Simulation summary

| compound | functional | log10 of the islands per cm² | seed left bare at 1 ML [%] |
|---|---|---|---|
| Au grown on Pd(100) at 330 K with a deposition rate of 0.003 ML/s | PBE barriers and bonds in kinetic Monte Carlo | 12.11 | 1.28 |
| Rh deposited on Rh(100) at 600 K at a rate of 0.5 ML/s | PBE barriers and bonds in kinetic Monte Carlo | 12.65 | 10.7 |
| Pd deposited on Pd(100) at 310 K at a rate of 0.001 ML/s | PBE barriers and bonds in kinetic Monte Carlo | 12.91 | 15.9 |
| Ag on Pd(100), at 400 K and 100 ML/s | PBE barriers and bonds in kinetic Monte Carlo | 12.73 | 9.84 |
| Pd grown on Rh(100) at 363 K with a deposition rate of 0.001 ML/s | PBE barriers and bonds in kinetic Monte Carlo | 12.34 | 17.1 |